Within r2SCAN with a full core hole, an O atom (neighbours Ga at 1.81 Å (which has 4 O), Zn at 1.99 Å (4 O), In at 2.06 Å (4 O); 1.8 Å from the defect) at an O vacancy (charge +2; the missing O was bonded to 3 In and 1 Ga; nearest metals Ga at 2.1 Å, In at 2.4 Å, In at 2.4 Å, In at 2.6 Å and In at 3.1 Å) in low-density amorphous InGaZnO4 (5.53 g/cm³) (broadening = 1 eV, energy calibrated to expt. ZnO peak) (remark: such values missed their lab check; a learned potential made the glass) is found to have an O K-edge onset energy (σ = 0.25 Mb) of 531.87 eV, a center of mass of the O K-edge XAS spectrum between 528 and 548 eV of 538.53 eV, an O K-edge XAS peak position (1st of 3 peaks) of 533.4 eV, an O K-edge absorption peak energy (2nd of 3 peaks) of 535.7 eV and an energy position of peak 3 of 3 in the O K-edge absorption spectrum of 543.2 eV.